DFT-PBEsol gives TiPtSi (F-43m) (remark: doubtful) an average electronic part of the relative permittivity of 17.99 and a zero-frequency electronic refractive index (directional average) of 4.241.
DFT-PBEsol gives a neutral vacancy on the Cd sublattice in ordered Mg₀.₅Cd₀.₂₅Zn₀.₂₅O (P3m1) (32 atoms per supercell, pure elements as reference) an energy of formation of 4.80 eV.
SevenNet-0 (machine-learned potential) gives the (100) facet of HfCoNiSi₂ (I4̄m2) (thickness t = 5.5 Å) a surface formation energy of 2.03 J m⁻².
RPBE predicts that a sheet of NbWS4 (Cm) (1 layer) (remark: doubtful: it includes the strain energy of another functional's geometry) has a ΔEf of -0.82 eV/atom.
DFT (LDA) gives CsFe₂As₂ (I4/mmm) an average DOS within approximately ±0.2 eV of the Fermi level of 0.872 states/eV per atom, a spin polarisation in the vicinity of the Fermi level of -68.40 % and a maximum local spin moment of 0.954 μ_B.
DFT (LDA) predicts that the (111) facet of AuCu3-type MgPd₃ (thickness t = 6.8 Å) (remark: doubtful: it includes the strain energy of another functional's geometry) has a surface formation energy of 1.68 J m⁻².
In experiments on ZnTe (zincblende (B3), F-43m), the formation enthalpy is -0.624 eV/atom (298 K). WC gives hexagonal zinc telluride (P6₃mc) (remark: doubtful: it includes the strain energy of another functional's geometry) a ΔEf of -0.39 eV/atom.
DFT-PBE predicts that the (111) facet of Cu3Au-type ScIr₃ (thickness t = 6.7 Å) has an E_vac − EF of 4.28 eV.
DFT-PBEsol gives TiTa₇Al₂C₆ (P3m1) an average DOS within approximately ±0.4 eV of the Fermi level of 0.247 states/eV per atom.
PBE+D3(BJ) gives ordered Hf₀.₂₅Zr₀.₂₅Ti₀.₅Se₂ (P2/m) an average DOS within approximately ±0.4 eV of the Fermi level of 0.253 states/eV per atom.
DFT (LDA) gives Cd4Se3S (P-43m) a Voigt–Reuss–Hill shear modulus of 16.86 GPa, a VRH Young's modulus of 46.11 GPa and a mixing energy relative to CdS and CdSe in the F4̄3m structure of 3.724 meV/atom.
PW91 predicts that Fe incorporated on the Co sublattice in delafossite PdCoO₂ (R3̄m) (14.3% Fe doping) has an average DOS within approximately ±0.4 eV of the Fermi level of 0.387 states/eV per atom, a spin polarisation in the vicinity of the Fermi level of -28.04 % and a maximum local spin moment of 1.014 μ_B.
rev-vdW-DF2 predicts that ordered NbW₀.₅Mo₁.₅S₃Se₃ (P6̄2m) has a density of 6.250 g/cm3, an avg. NN distance rNN of 2.486 Å, a lattice constant a of 5.698 Å, a cell length c of 12.51 Å, a mean nearest-neighbour (NN) distance of tungsten for a coordination number of 6 of 2.426 Å and a mean nearest-neighbour (NN) distance of niobium for a coordination number of 6 of 2.472 Å.
PBE+D3(BJ) predicts that a sheet of NbSSe (P63mc) (3 layers) has a DOS at the Fermi level of 0.985 states/eV per atom.
DFT-PBEsol gives a 2D slab of ordered FeS₀.₅Te₀.₅ (remark: doubtful) an E_vac − EF of 4.88 eV.
DFT-r2SCAN predicts that Bi substituting for Se (next to 3 Hg and 1 Zn) in HgZnSe2 (P3m1) (1 in 16) has a substitutional energy of 1.86 eV.
DFT-PBE predicts that In₂CTe (R3m) (remark: doubtful) has a Voigt–Reuss–Hill shear modulus of 20.11 GPa, a VRH Young's modulus of 52.68 GPa, an elastic stiffness coefficient c11 of 98.42 GPa, an elastic stiffness coefficient c12 of 34.48 GPa, an elastic stiffness coefficient c13 of 19.48 GPa and an elastic stiffness coefficient c33 of 77.74 GPa.
PBE+D3(BJ) gives a sheet of WMoTe4 (Cm) (2 layers) a cleaving energy of 0.60 J m⁻².
r²SCANh predicts that Li incorporated on the Be sublattice in alpha-quartz beryllium difluoride (P3₁21) (16.7% Li doping) has a calculated widest DOS gap near the Fermi level EF of 8.186 eV, a calculated E_LUMO − E_HOMO of 0.000 eV, a total magnetic moment per cell of 1 μ_B and a maximum local spin moment of 0.225 μ_B.
As measured, CsI (Pm-3m) has an ionisation energy of 6.45 eV (photoelectric threshold). DFT-PBEsol gives the (001) facet of rock-salt caesium iodide (thickness t = 15.3 Å) an ionization potential of 5.48 eV.
DFT (LDA) gives the (100) facet of Mg₅ZnO₆ (C2/m) (thickness t = 6.4 Å) (remark: doubtful: it includes the strain energy of another functional's geometry) a surface formation energy of 1.24 J m⁻².
DFT-PBEsol predicts that the (0001) facet of LuOF (lutetium oxide fluoride) (R3̄m) (thickness t = 6.2 Å) has an ionization potential of 6.50 eV.
RPBE predicts that the (100) facet of Ga₂Ta₃ (P4/mbm) (thickness t = 10.2 Å) (remark: doubtful: it includes the strain energy of another functional's geometry) has a surface formation energy of 2.37 J m⁻².
DFT-PBE predicts that TiNiSi (F4̄3m) (remark: doubtful: it includes the strain energy of another functional's geometry) has a ΔEf of -0.75 eV/atom.
DFT-PBEsol predicts that In3Ga3AsP5 (Cm) has a conduction-band effective mass of 0.06 mₑ.
DFT-PBE predicts that ScVNO (R3m) (remark: doubtful) has an average DOS within approximately ±0.2 eV of the Fermi level of 0.585 states/eV per atom and a mean carrier speed at the Fermi energy of 3.304 10⁵ m/s.
DFT-PBEsol predicts that ordered In₀.₈Al₀.₂As (R3m) has a Voigt–Reuss–Hill shear modulus of 27.57 GPa, a VRH Young's modulus of 71.45 GPa, an elastic stiffness coefficient c11 of 99.54 GPa, an elastic stiffness coefficient c12 of 41.45 GPa, an elastic stiffness coefficient c13 of 33.14 GPa and an elastic stiffness coefficient c33 of 110.3 GPa.
HSEsol predicts that HgCd2S2Se (P3m1) has a calculated bandgap of 0.84 eV.
optB88-vdW gives TiBiRu₂O₆ (R3) (remark: doubtful: it includes the strain energy of another functional's geometry) a ΔEf of -1.65 eV/atom.
Stillinger-Weber (force field) predicts that Cd₂HgSeTe₂ (Imm2) has a Voigt–Reuss–Hill shear modulus of 19.95 GPa and a VRH Young's modulus of 52.21 GPa.
DFT (LDA) predicts that Hf₄C₃N (Pm3̄m) has a calculated bandgap of 0.00 eV.
DFT (LDA) predicts that the (010) facet of ordered Sn₀.₂Ge₀.₈Se₀.₄Te₀.₆ (Cm) (thickness t = 4.1 Å) has an ionization potential of 4.78 eV.